Crystal  System  Theory  Remark  Result
clean monoclinic WO3(001)  ordered monolayer of the sulfonic acid C10H5F17O3S (R-SO3H → RSO3* + H*, R = 1H,1H,2H,2H-perfluorodecyl, H* on a surface anion), 3.69 molecules per nm², 2 per cell  r2SCAN+rVV10 on rev-vdW-DF2 geometries  this kind of calculation missed its lab check; such changes were mostly too negative; protons moved, so the layer isn't quite the equation's product  coating-induced vacuum level shift without band bending 0.16 eV
methylated amorphous SiO2 (a model of SiOCH), with 2.8 Si-CH3 and 1.4 OH per nm²  reaction OH* + BuSH → SBu* + H2O (BuSH = butanethiol), 1.45 nm² cell  HSE06-D3(BJ)//r2SCAN+rVV10  r2SCAN+rVV10 missed its lab check on barriers; one patch of a glass that a learned potential made; the slab may have a lower form  transition-state energy relative to the adsorbed state 1.77 eV; transition-state level, with the zero of energy at the separated reactants 0.89 eV